Simulation summary

DFT (r2SCAN) gives Al incorporated on the Zn sublattice in Ru1 Ti2 Zn1 (space group P4/mmm) (1 in 8) an energy of substitution of -0.29 eV. DFT (r2SCAN) predicts that La incorporated on the Y sublattice in O1 Se2 V1 Y1 (space group C2/m) (1 in 6) has an energy of substitution of -0.20 eV. OFR2 predicts that Ge incorporated on the C sublattice in V2AlC MAX phase (space group P63/mmc) (1 in 8) (remark: doubtful: it includes the strain energy of another functional's geometry) has an energy of substitution of 5.10 eV. optB86b-vdW gives Pb incorporated on the Si sublattice in tetragonal Pt2Si (1 in 8) (remark: doubtful: it includes the strain energy of another functional's geometry) an energy of substitution of 3.09 eV. hybrid DFT (HSE06) predicts that Br incorporated on the F sublattice (site 2 of 2) in F2 Sr2 Te2 Zn1 (space group P-4m2) (1 in 8) (remark: doubtful: it includes the strain energy of another functional's geometry) has an energy of substitution of 3.96 eV. DFT (r2SCAN) gives Zr incorporated on the Ca sublattice in infinite-layer CaCuO2 (1 in 8) (remark: doubtful) an energy of substitution of -1.77 eV. DFT-PBEsol gives Si substituting for Hg in beta-HgS (space group F-43m) (1 in 27) (remark: doubtful) an energy of substitution of -0.05 eV. DFT (LDA) gives P incorporated on the Te sublattice (site 3 of 4) in Cd3 Hg3 S2 Te4 (space group Pm) (1 in 8) (remark: doubtful: it includes the strain energy of another functional's geometry) an energy of substitution of 1.03 eV.